{"formula": "an isolated pair of neutral N and Kr atoms", "case": "lowest electronic state found, classical scattering by the repulsive part of the potential, Kr striking N at rest, by laboratory energy", "xc": "scalar-relativistic r²SCAN", "remark": "not checked against measurements", "Sn at 698 eV [eV Å²]": 445, "Sn at 2095 eV [eV Å²]": 776, "Sn at 6983 eV [eV Å²]": 1180, "Sn at 20948 eV [eV Å²]": 1540}